Calculated properties

[PBE] CrNbN2 (space group P3m1): total magnetic moment per atom = 0.35 μB/atom
[B3LYP] Be3HgS2Te2 (space group R3m): calculated energy gap = 1.99 eV
[LDA] PbHgZn3S5 (space group R3m): average volume per atom = 22.6 Å^3/atom
[PBE] VMnB4 (space group Pmmm), (100)-plane biaxial strain: +1.2%: calculated energy gap = 0.00 eV
[LDA] Ge7Si (space group P3m1), [11-20] axis strained uniaxially by -2.25% (remark: doubtful: differences from other cells or methods may come from unequal k-meshes, smearings or other settings; without LO-TO splitting): highest-frequency Γ mode without LO–TO splitting = 402 1/cm
[r²SCAN] Cd5ZnS5Se (space group P2), [001] axis strained uniaxially by +3%: largest Zn–ligand distance in the first coordination shell = 2.362 Å, average strain perpendicular to the loading direction = -1.178 %
[PBEsol] Hf2CuAl3 (space group Cm): average volume per atom = 16.6 Å^3/atom
[HSE06@PBE] SiGe5N8 (space group Pm), (001)-plane biaxial strain: +3%: calculated energy gap = 3.03 eV